| crystal | symmetry | system | method | remark | result |
|---|---|---|---|---|---|
| ordered Sb2S1.5Te1.5 | Cm, monoclinic | free-standing 2D crystal, 2 ML | DFT (LDA) | doubtful: the gap is so narrow that the bands may be inverted | hole mass (harmonic mean over directions) 0.405 m_e |
| Ta2NbC3 | P-3m1, trigonal | neutral carbon vacancy (V(C)) (next to 6 Ta), supercell size: 24 atoms | DFT-PBEsol | - | density of states within about 0.4 eV of the Fermi level 0.358 states/eV per atom |
| 6R-CaSi2 | R-3m | (11-20) surface, 5.8 Å film | DFT-PBEsol | - | mean distance to the nearest neighbour 2.546 Å; distance between the film's outermost nuclei 4.279 Å; shortest distance between two atoms 2.338 Å |
| Y3ScCu4 | Im-3m, cubic | calcium substitutional on scandium (Ca(Sc)), on 1 of 4 sublattice sites | r2SCAN+D3(BJ) | doubtful | substitution energy 0.24 eV |
| SnCd2Se2Te | P3m1, trigonal | arsenic substitutional on selenium (As(Se)) (next to 3 Cd and 3 Sn), on 1 of 8 sublattice sites | DFT-PBEsol | - | lattice constant a 4.125 Å; lattice constant c 10.11 Å; mean distance from the doped site to its 6 nearest neighbours 2.835 Å; change in volume per atom -0.930 % |
| KMgSb (100) surface | P4/nmm, tetragonal | slab thickness = 9.7 Å | DFT-PBE | - | electron affinity 2.58 eV |
| PbSi2C3 | Imm2 | (100) surface, 9.8 Å film | PBE+D3 | doubtful: it includes the strain energy of another functional's geometry | surface energy 2.20 J/m2 |
| In4AlP3As2 | R3m | (11-20) surface, 6.2 Å film | PET-OMat-S (machine-learned potential) | - | surface energy 0.56 J/m2 |
| LuIn3 (111) surface | Pm-3m, cubic | slab thickness = 7.8 Å | DFT-PBEsol | - | work function 4.04 eV |
| W4SeTe7 | Cm | Sb substituting for Te (site 4 of 7), 14.3% Sb | rVV10 | - | computed gap between filled and empty levels 0.000 eV |
| tetragonal SrC2 (110) surface | I4/mmm, tetragonal | slab thickness = 11.6 Å | DFT-r2SCAN | - | surface energy 0.42 J/m2 |
| NbMoSe4 | P-6m2 | Sb substituting for Se (next to 3 Mo), 25% Sb | LDA (VWN) | - | density of states within about 0.4 eV of the Fermi level 0.760 states/eV per atom |
| Pb2ZnO3 | P4mm, tetragonal | thallium substitutional on lead (Tl(Pb)) (site 1 of 4), 25% Tl substitution | rev-vdW-DF2 | - | lattice constant a 3.998 Å; lattice constant c 12.70 Å; mean distance from the doped site to its 4 nearest neighbours 2.466 Å; change in volume per atom -5.736 % |
| thortveitite-type Mg2As2O7 (110) surface | - | slab thickness = 5.2 Å | MACE-MPA-0 (machine-learned potential) | - | surface energy 0.56 J/m2 |
| InGaAlAs3 (10-10) surface | P63mc, hexagonal | slab thickness = 7.1 Å | DFT-r2SCAN | - | computed smallest direct gap 1.266 eV |
| CoPtCu | P3m1, trigonal | - | MACE-MPA-0 (machine-learned potential) | - | elastic constant C44 58.56 GPa; Poisson's ratio (Hill average) 0.324 |
| HfNbZr2Ti2N6 | Amm2, orthorhombic | - | PET-MAD-S 1.6 (machine-learned potential) | - | volume 11.1 Å³/atom |
| Sc3CoC4 (100) surface | Immm, orthorhombic | slab thickness = 3.4 Å | PW91 | - | density of states within about 0.2 eV of the Fermi level 0.842 states/eV per atom |
| ordered Sb2Se0.5S2.5 | Cm, monoclinic | free-standing 2D crystal, 2 ML | PET-OMAD-S+D3(BJ) (machine-learned potential) | - | cleavage energy 0.60 J/m2 |
| B31 MnP (001) surface | - | slab thickness = 11.7 Å | DFT-PBEsol | - | work function 4.99 eV |
| Ba3N | P-31m, trigonal | neutral boron at an interstitial site (B(i)), Ba-rich case, periodic cell with 24 atoms | DFT-PBEsol | - | formation energy 0.76 eV |
| RhAsI | P3m1, trigonal | - | PBE+D3(BJ) | without LO-TO splitting | highest zone-center phonon frequency 226 cm-1 |
| β-ZrNCl | - | free-standing 2D crystal, 1-layer slab | LDA (VWN) | - | mean electron effective mass 0.58 m_e |
| antifluorite K2S (111) surface | - | slab thickness = 12.5 Å | HSE06@PBE | - | computed smallest direct gap 3.200 eV |